DFT results

crystal, symmetry, case, functional, remark, energy difference ΔE with respect to the Cm arrangement having 100% dissimilar-atom pairs [meV atom⁻¹]
monoclinic Ag2CuAl intermetallic, Cm, "Cm ordered phase, 50% dissimilar pairs", LDA, doubtful: it includes the strain energy of another functional's geometry, 18.55